Calculated properties

the free ion's multiplets predicts that AlYb3C in Pm-3m has a theoretical free-ion effective moment per f ion at 300 K of 4.5 μ_B. the free ion's multiplets gives Bi2AuSm in P4/nmm a theoretical free-ion effective moment per f ion at 300 K of 1.6 μ_B. the free ion's multiplets predicts that CeLi2Br2Cl4 in C2/m has a theoretical free-ion effective moment per f ion at 300 K of 2.6 μ_B. the free ion's multiplets gives ytterbium(II) bromide (YbBr2) in Pbcn a theoretical free-ion effective moment per f ion at 300 K of 0.00 μ_B. the free ion's multiplets gives RhYbH3 in Pm-3m a theoretical free-ion effective moment per f ion at 300 K of 0.00 μ_B.